{"formula": "amorphous In-Ga-Zn oxide (In:Ga:Zn = 1:4:1)", "case": "O atom (bonded to 3 Ga at 1.88 to 2.00 Å), defect-free, quenched sample 4", "xc": "r2SCAN with semicore states", "remark": "such values missed their lab check; a learned potential made the glass; the sign means little, as η is near 1", "quadrupole coupling C_Q of ¹⁷O [MHz]": -3.18}
{"formula": "cleavage of the Si-H bond of SiH(GeH3)2-H (a cluster model of SiGe) by OH⁻ with N(CH3)4⁺ in aqueous solution", "case": "associative mechanism, 3 additional explicit waters, preformed etchant complex at 1 mol/L", "xc": "ωB97M-V/SMD//B3LYP-D4", "remark": "this method missed its lab check", "electronic energy of the reactant complex relative to the separated reactants [kJ/mol]": -28.1, "electronic energy of the first transition state relative to the separated reactants (Si-O forms) [kJ/mol]": -19.8, "electronic energy of the first intermediate relative to the separated reactants (adduct) [kJ/mol]": -42.3, "electronic energy of the second intermediate relative to the separated reactants (with the bond broken and a new group on the center) [kJ/mol]": 3.5, "electronic energy of the third transition state relative to the separated reactants (H transfer) [kJ/mol]": 5.5, "electronic energy of the product complex relative to the separated reactants [kJ/mol]": -98.1}
{"formula": "decomposition of AlH(CH3)2* to Al(CH3)2* + H* on the Al/Co termination of CoAl(110) in the presence of preadsorbed aluminum (14.3 atoms/nm²)", "case": "surface cell area 0.91 nm²", "xc": "harmonic transition-state theory on rev-vdW-DF2", "remark": "this method missed its lab check on clean surfaces' barriers; it may split as it lands", "log10 of the forward rate constant in s⁻¹ (200 °C)": 11.9, "log10 of the forward rate constant in s⁻¹ (300 °C)": 12.2, "log10 of the forward rate constant in s⁻¹ (400 °C)": 12.4}
{"formula": "amorphous oxide with a metal composition of In:Ga:Zn = 5:1:6", "case": "O atom (bonded to 2 In and 2 Zn; 3.59 Å from the defect) (the higher in shift of 2 such) at interstitial H (charge -1; as a hydroxyl; nearest metals Zn at 2.3 Å, Zn at 2.4 Å, Zn at 2.5 Å, In at 2.5 Å and Zn at 2.8 Å)", "xc": "r²SCAN", "remark": "not checked against measurements; a learned potential made the glass; it may ionize in a larger cell; metals trap two of the electrons, and in HSE06 such forms are almost never as stable as charge +1; without the cell's charged background, about 0.2 eV higher per unit of positive charge; with the core hole its sign may differ", "initial-state O 1s binding-energy shift (relative to its element's mean in the defect-free film) [eV]": -0.10, "initial-state O 1s binding-energy shift (relative to the same atom without the defect) [eV]": 0.01}
{"formula": "baddeleyite-type HfO2", "case": "Ti_Hf-Zr_Hf complex, charge -1, spin 1/2, about C1 symmetry, nucleus: Hf with 7 O at 2.07 to 2.26 Å, 3.41 Å from the atom with the most spin", "xc": "DD-PBE0 on HSE06 geometries", "net spin on the atom (in its Voronoi cell) [electrons]": 0.002}
{"formula": "gas-phase abstraction step Ni(TMEDA)Cl2 + F → Ni(CH3N(CH2)CH2CH2N(CH3)CH3)Cl2 + HF", "case": "tmeda: tetramethylethylenediamine", "xc": "r2SCAN-D4//ωB97X-D3(BJ)", "remark": "the same calculation in ωB97M-V missed its lab check on activation energies; spin-contaminated; part of the path wasn't followed, so the barrier may be higher", "activation enthalpy at 298 K (from separated reactants, doublet path) [kJ/mol]": -120.2}
{"formula": "beta-Ga2O3", "sg": "C2/m", "case": "Cl on O's site next to Mg on Ga's site, charge 0, on the Ga site with 6 O at 1.94 to 2.07 Å and the O site with 3 Ga at 1.84 to 1.94 Å, atom: Ga with 3 O at 1.80 to 1.82 Å and 1 Cl at 2.24 Å, 2.2 Å from the defect", "xc": "PBEsol ΔSCF on r2SCAN geometries", "remark": "such values missed their lab check, which had only other elements", "core-level Ga 2p binding-energy shift (relative to the same site in the perfect crystal) [eV]": 0.59, "core-level Ga 2p binding-energy shift (relative to the mean over Ga's sites in the perfect crystal) [eV]": 0.65}
{"formula": "wurtzite-type Al0.86Sc0.14N(0001) layer contacted on both sides by grounded MoSi2(110) electrodes", "case": "8 cation planes thick, ordered alloy with zigzag chains of the rarer cation, tetragonal MoSi2 strained to fit the film, abrupt single-domain model", "xc": "TASK on r2SCAN+rVV10 geometries", "remark": "not checked against measurements; the electrode is strained by up to 7.5%; an electrode reconstructed", "out-of-plane electric field in the film (negative if it opposes the polarization) [MV/cm]": 1.7}
{"formula": "ZrN", "sg": "Fm-3m", "case": "under a constant hydrostatic pressure of 4 GPa, in tension along [100], other stresses relaxed, stress and strain counted from the hydrostatic state", "xc": "RPBE", "remark": "not checked against measurements; in r2SCAN an instability sets in before the peak", "ideal tensile strength (first peak of the true stress) [GPa]": 28.5, "engineering tensile strain at the peak stress [%]": 12.5}
{"formula": "hexagonal La2O3", "sg": "P-3m1", "case": "Co on La's site, charge +1, spin 5/2, about C3v symmetry, nucleus: La with 7 O at 2.34 to 2.82 Å, 5.34 Å from the atom with the most spin", "xc": "DD-PBE0 on HSE06 geometries", "remark": "hardly checked against measurements for such a metal; the isotropic part lacks core polarization", "isotropic ¹³⁹La hyperfine coupling a [MHz]": -0.50, "axial ¹³⁹La hyperfine coupling b (A∥ = a + 2b) [MHz]": 0.14}
{"formula": "(101) surface of α-cristobalite SiO2 with 4.9 Q³ silanols/nm²", "case": "band of the bend of OH bonded to Si (mixed with the rock of CH3 bonded to Si; Si-O stretch of OH bonded to Si; 2 modes per cell) at the reacting site after the step O-H* + SiMe3(NMe2) → O-SiMe3* + HNMe2, cell area 1.6 nm²", "xc": "r2SCAN+rVV10", "remark": "not checked against measurements; the product may have lower forms", "infrared intensity (per cell, field normal to the surface) [km/mol]": 180}
{"formula": "amorphous form of In2O3", "case": "In atom (neighbours O at 2.16, 2.20, 2.20, 2.20 and 2.21 Å; H at 1.90 Å; nearest metal In at 3.10 Å; 1.9 Å from the defect) at an O vacancy holding one H (charge +1; as H on metal; the missing O was bonded to 4 In; nearest metals In at 2.0 Å, In at 2.1 Å, In at 2.2 Å, In at 2.9 Å and In at 3.5 Å)", "xc": "HSE06 on r2SCAN geometries", "remark": "such values missed their lab check, which had only other elements; a learned potential made the glass", "quadrupole coupling C_Q of ¹¹⁵In [MHz]": 91, "field-gradient asymmetry η": 0.47}